- LaBiTiAlO6 (R3): PBEsol bulk modulus K 187 GPa
- BaSrCd2Zn2 intermetallic (P-3m1): PBEsol bulk modulus K 33 GPa
- barium tin lead oxide (Ba2Sn3PbO6) (P1): MACE-MPA-0 (machine-learned potential) bulk modulus K 28 GPa
- titanium copper germanide (Ti2CuGe) (P4/mmm): PET-OMat-S (machine-learned potential) bulk modulus K 125 GPa
- PbCd3SeS3 (Cm): PBEsol bulk modulus K 35 GPa
- CoPt7 intermetallic (I4/mmm): PBEsol bulk modulus K 277 GPa
- Ta3NbAl4 intermetallic (Pm): MACE-MPA-0 (machine-learned potential) bulk modulus K 169 GPa
- SmLa2O4Br (P4/mmm): PBEsol bulk modulus K 58 GPa
- Si3GeS4Se4 (Imm2): HSE06+D3(BJ) bulk modulus K 22 GPa
- Na3Ir3SeS5 (Cm): PBEsol bulk modulus K 72 GPa
- Co3Al2 (R-3m): PBEsol bulk modulus K 154 GPa
- TiCuZnIn intermetallic (Pmmm): PET-OMAD-S (machine-learned potential) bulk modulus K 110 GPa
- hafnium zirconium titanium phosphide (HfZrTi2P2) (I4mm): PET-OMat-S (machine-learned potential) bulk modulus K 152 GPa
- Cs2Rb2Au2AsP (Pm): PBEsol bulk modulus K 19 GPa
- platinum lead selenide (PtPbSe) (Pca21): PET-MAD-S 1.6 (machine-learned potential) bulk modulus K 96 GPa
- Zr3W2 intermetallic (I4/mmm): PBEsol bulk modulus K 135 GPa
- Pt5Al intermetallic (Cmmm): PBEsol bulk modulus K 263 GPa
- cesium sodium gallium iodide (Cs2NaGaI4) (P2/m): PET-OMat-S (machine-learned potential) bulk modulus K 11 GPa
- Rb5CuSbAs (R3m): PBEsol bulk modulus K 16 GPa
- gallium aluminum bismuth antimonide (Ga2Al2Bi3Sb) (C2): PBEsol bulk modulus K 45 GPa
- Rb6Te2SeS (P3): PET-MAD-S 1.6 (machine-learned potential) bulk modulus K 15 GPa
- TiNiCuAl (P63mc): EAM (force field) bulk modulus K 78 GPa
- NbRuAl2 intermetallic (P4/mmm): PBEsol bulk modulus K 178 GPa
- Ba6Sr2CaZn3 (Cmm2): PET-OMAD-S (machine-learned potential) bulk modulus K 13 GPa